Relaxed structures from a DFT study of the aqueous oxidation of the Si-H bond of Si(GeH3)(SiH3)2-H (a cluster model of SiGe) by H2O2; 3 further explicit waters

They can include metastable forms and fragments. Learned potentials proposed many of the starting structures.

An intermediate (1 Ge, 18 H, 5 O and 3 Si atoms, singlet), relaxed in B3LYP-D4 in a continuum of water:
27
pbc="F F F"
Si -1.023 1.934 -1.768
Si 0.494 1.288 -0.107
Si -0.378 0.465 1.916
Ge 0.512 3.66 0.854
H 1.958 1.41 -0.376
O 1.22 -0.657 -2.037
O 0.608 -0.556 -0.721
O -1.607 -2.029 -0.875
O -0.586 -3.813 0.538
O 1.594 -2.598 0.687
H -0.469 3.036 -2.607
H -1.455 0.851 -2.696
H -2.252 2.47 -1.117
H -0.75 -0.977 1.957
H 0.599 0.695 3.017
H -1.603 1.247 2.244
H 1.386 3.846 2.142
H 1.135 4.721 -0.118
H -0.837 4.338 1.27
H 2.158 -0.469 -1.851
H -1.104 -3.113 -0.069
H -0.813 -1.418 -0.901
H -1.768 -2.301 -1.792
H -1.019 -3.835 1.41
H 0.373 -3.379 0.658
H 2.305 -3.024 0.183
H 1.322 -1.792 0.158

An intermediate (1 Ge, 18 H, 5 O and 3 Si atoms, singlet), relaxed in B3LYP-D4 in a continuum of water:
27
pbc="F F F"
Si 2.39 0.696 -0.919
Si 0.384 -0.5 -1.071
Si -1.563 0.71 -1.549
Ge 0.778 -0.951 -3.538
H 0.331 -1.97 -0.802
O -0.04 0.758 1.518
O 0.063 -0.559 0.892
O -2.337 -1.778 1.545
O 1.834 0.824 3.215
O -2.279 0.694 2.597
H 2.713 1.266 0.42
H 3.533 -0.181 -1.302
H 2.365 1.826 -1.89
H -1.256 1.771 -2.549
H -2.223 1.368 -0.388
H -2.575 -0.192 -2.169
H 1.019 0.262 -4.495
H -0.39 -1.719 -4.241
H 2.012 -1.87 -3.825
H -0.986 0.772 2.024
H 0.722 0.773 2.228
H -1.453 -1.467 1.229
H -2.869 -1.888 0.742
H 1.916 -0.008 3.71
H 2.674 0.915 2.733
H -2.229 0.675 3.566
H -2.534 -0.226 2.318
